* third intermediate in the aqueous cleavage of the Si-N bond of Si(OH)3-NHSiF3 (a cluster model of silicon nitride) by H3PO4, 3 further explicit waters, etchant at 1 mol/L, associative path; at this point: adduct: B3LYP-D4/C-PCM silicon–nitrogen separation along the bond to the leaving group 2.027 Å
* the third transition state in the aqueous cleavage of the Si-N bond of Si(NH2)2F-NH2 (a cluster model of silicon nitride) by water (helped by H3PO4), 3 further explicit waters, etchant at 1 mol/L, associative path; at this point: 2 H transfers: B3LYP-D4/C-PCM silicon–nitrogen separation along the bond to the leaving group 1.946 Å, imag. freq. (abs. value) 954 cm-1
* second intermediate in the aqueous cleavage of the Si-N bond of SiF3-NHSi(OH)3 (a cluster model of silicon nitride) by HF with H3O⁺, 3 further explicit waters, etchant at 1 mol/L, its parts already together, associative path; at this point: adduct: B3LYP-D4/C-PCM silicon–nitrogen separation along the bond to the leaving group 1.943 Å
* TS2 of the aqueous SiF3-NHSiH3 + H2O reaction assisted by HF (Si–N cleavage, cluster model of SiN_x), 3 further explicit waters, etchant at 1 mol/L, associative path; at this point: 4 H transfers: B3LYP-D4/C-PCM silicon–nitrogen separation along the bond to the leaving group 1.780 Å, imag. freq. (abs. value) 345 cm-1
* the fifth transition state in the aqueous cleavage of the Si-N bond of Si(NHSiH3)F2-NHSiH3 (a cluster model of silicon nitride) by HF with H3O⁺, 3 further explicit waters, etchant at 1 mol/L, its parts already together, associative path; at this point: H transfer: B3LYP-D4/C-PCM silicon–nitrogen separation along the bond to the leaving group 1.955 Å, imag. freq. (abs. value) 402 cm-1
* second intermediate in the aqueous cleavage of the Si-N bond of Si(NH2)3-NHSi(OH)3 (a cluster model of silicon nitride) by F⁻, 3 further explicit waters, etchant at 1 mol/L, associative path; at this point: adduct: B3LYP-D4/C-PCM silicon–nitrogen separation along the bond to the leaving group 1.754 Å, new Si–F bond length 1.737 Å, angle between the newly formed bond and the leaving-group bond 92 degrees
* third transition state in the aqueous cleavage of the Si-N bond of Si(NH2)2(OH)-NHSiH3 (a cluster model of silicon nitride) by water, 3 further explicit waters, in pure water, associative path; at this point: H transfer: B3LYP-D4/C-PCM silicon–nitrogen separation along the bond to the leaving group 1.917 Å, imag. freq. (abs. value) 1006 cm-1
* fifth transition state in the aqueous cleavage of the Si-N bond of Si(NH2)3-NHSiH3 (a cluster model of silicon nitride) by water (helped by H2SO4), 3 further explicit waters, etchant at 1 mol/L, its parts already together, associative path; at this point: H transfer: B3LYP-D4/C-PCM silicon–nitrogen separation along the bond to the leaving group 1.779 Å, imag. freq. (abs. value) 682 cm-1
* first transition state in the aqueous cleavage of the Si-N bond of Si(NH2)3-NH2 (a cluster model of silicon nitride) by HF with H3O⁺, 3 further explicit waters, etchant at 1 mol/L, its parts already together, associative path; at this point: Si-O forms: B3LYP-D4/C-PCM silicon–nitrogen separation along the bond to the leaving group 1.810 Å, imag. freq. (abs. value) 80 cm-1, interatomic distance r(Si-O) for the developing bond 2.896 Å, angle θ between the incipient bond and the bond to the leaving group (LG) 68 degrees
* the second intermediate in the aqueous cleavage of the Si-N bond of Si(NHSiH3)(NH2)2-NHSiH3 (a cluster model of silicon nitride) by OH⁻, 3 further explicit waters, etchant at 1 mol/L, associative path; at this point: adduct: B3LYP-D4/C-PCM silicon–nitrogen separation along the bond to the leaving group 2.165 Å, new Si–O bond length 1.740 Å, angle between the newly formed bond and the leaving-group bond 177 degrees
* the fifth intermediate in the aqueous cleavage of the Si-N bond of Si(NH2)F2-NH2 (a cluster model of silicon nitride) by water (helped by H3PO4), 3 further explicit waters, etchant at 1 mol/L, associative path; at this point: adduct: B3LYP-D4/C-PCM silicon–nitrogen separation along the bond to the leaving group 1.918 Å, new Si–O bond length 1.620 Å, angle between the newly formed bond and the leaving-group bond 90 degrees
* third transition state in the aqueous cleavage of the Si-N bond of Si(NH2)2(OH)-NHSiH3 (a cluster model of silicon nitride) by NH2OH (by its O), 3 further explicit waters, etchant at 1 mol/L, associative path; at this point: 2 H transfers: B3LYP-D4/C-PCM silicon–nitrogen separation along the bond to the leaving group 1.924 Å, imag. freq. (abs. value) 668 cm-1
* the second transition state in the aqueous cleavage of the Si-N bond of Si(NH2)3-NHSiH3 (a cluster model of silicon nitride) by water, 3 further explicit waters, in pure water, associative path; at this point: H transfer: B3LYP-D4/C-PCM silicon–nitrogen separation along the bond to the leaving group 1.938 Å, imag. freq. (abs. value) 722 cm-1
* second TS of Si-N bond scission by the OH⁻ ion in aqueous solution (Si(NHSiH3)2(NH2)-NHSiH3 cluster model of silicon nitride), 3 further explicit waters, etchant at 1 mol/L, associative path; at this point: H transfer: B3LYP-D4/C-PCM silicon–nitrogen separation along the bond to the leaving group 1.993 Å, imag. freq. (abs. value) 1070 cm-1
* the first transition state in the aqueous cleavage of the Si-N bond of Si(NH2)(OH)2-NHSiH3 (a cluster model of silicon nitride) by HF, 3 further explicit waters, etchant at 1 mol/L, associative path; at this point: Si-F forms: B3LYP-D4/C-PCM silicon–nitrogen separation along the bond to the leaving group 1.693 Å, imag. freq. (abs. value) 97 cm-1, interatomic distance r(Si-F) for the developing bond 2.427 Å, angle θ between the incipient bond and the bond to the leaving group (LG) 76 degrees
* gaseous Si(NMe2)(OMe), name: (dimethylamido)(methoxo)silicon: ωB97X-D3(BJ) internuclear separation R(Si–N) 1.709 Å, internuclear separation R(Si–O) 1.664 Å, N–Si–O valence angle 100 degrees
* second intermediate in the aqueous cleavage of the Si-N bond of Si(NHSiH3)2F-NHSiH3 (a cluster model of silicon nitride) by water (helped by ethylenediamine), 3 further explicit waters, etchant at 1 mol/L, associative path; at this point: adduct: B3LYP-D4/C-PCM silicon–nitrogen separation along the bond to the leaving group 1.750 Å, new Si–O bond length 1.776 Å, angle between the newly formed bond and the leaving-group bond 94 degrees
* gaseous Si(NMe2)3(NEtMe): PBE0-D3(BJ) d(Si-N), centre to ligand 1.720 Å, q_IAO of the central Si 1.48 e, Bader charge of the central Si atom 3.15 e
* the first transition state in the aqueous cleavage of the Si-N bond of Si(NH2)F2-NH2 (a cluster model of silicon nitride) by OH⁻, 3 further explicit waters, etchant at 1 mol/L, associative path; at this point: Si-O forms and H transfer: B3LYP-D4/C-PCM silicon–nitrogen separation along the bond to the leaving group 1.697 Å, imag. freq. (abs. value) 73 cm-1, interatomic distance r(Si-O) for the developing bond 3.024 Å, angle θ between the incipient bond and the bond to the leaving group (LG) 71 degrees
* second transition state in the aqueous cleavage of the Si-N bond of Si(NH2)3-NHSiF3 (a cluster model of silicon nitride) by water, 3 further explicit waters, in pure water, associative path; at this point: 2 H transfers: B3LYP-D4/C-PCM silicon–nitrogen separation along the bond to the leaving group 1.760 Å, imag. freq. (abs. value) 633 cm-1
* the third intermediate in the aqueous cleavage of the Si-N bond of Si(NHSiH3)2F-NHSiH3 (a cluster model of silicon nitride) by HF with H3O⁺, 3 further explicit waters, etchant at 1 mol/L, its parts already together, associative path; at this point: adduct: B3LYP-D4/C-PCM silicon–nitrogen separation along the bond to the leaving group 1.703 Å
* first transition state in the aqueous cleavage of the Si-N bond of Si(NH2)2(OH)-NHSiH3 (a cluster model of silicon nitride) by acetic acid, 3 further explicit waters, etchant at 1 mol/L, associative path; at this point: Si-O forms: B3LYP-D4/C-PCM silicon–nitrogen separation along the bond to the leaving group 1.713 Å, imag. freq. (abs. value) 130 cm-1, interatomic distance r(Si-O) for the developing bond 2.373 Å, angle θ between the incipient bond and the bond to the leaving group (LG) 84 degrees
* second intermediate in the aqueous cleavage of the Si-N bond of SiF3-NHSiH3 (a cluster model of silicon nitride) by acid hydrolysis with H3O⁺, 3 further explicit waters, etchant at 1 mol/L, associative path; at this point: adduct: B3LYP-D4/C-PCM (remark: a structure keeps a stray imaginary mode) silicon–nitrogen separation along the bond to the leaving group 1.945 Å, new Si–O bond length 1.668 Å, angle between the newly formed bond and the leaving-group bond 87 degrees
* second TS along the Si-N cleavage path for the reaction of H3PO4 with the silicon nitride model cluster Si(NH2)F2-N(SiH3)2 (solvent: water), 3 further explicit waters, etchant at 1 mol/L, associative path; at this point: 2 H transfers: B3LYP-D4/C-PCM silicon–nitrogen separation along the bond to the leaving group 1.740 Å, imag. freq. (abs. value) 603 cm-1